{"compound": "nickel bromide", "space_group": "R-3m, #166", "method": "r2SCAN+U+rVV10", "G-modulus [GPa]": 16.3, "tensile modulus [GPa]": 41.0, "Poisson's ratio ν": 0.26, "calculated density [g/cc]": 5.11, "bulk modulus under hydrostatic loading [GPa]": 23.2, "universal elastic anisotropy index": 3.9, "measured": "density 5.1 g/cm³, bulk modulus 26.8 GPa"}
{"compound": "yttrium platinum selenide Y2PtSe", "space_group": "Cmcm, #63", "method": "r²SCAN", "G-modulus [GPa]": 34.9, "tensile modulus [GPa]": 92.6, "Poisson's ratio ν": 0.33, "calculated density [g/cc]": 8.03, "bulk modulus under hydrostatic loading [GPa]": 89.7, "universal elastic anisotropy index": 1.5}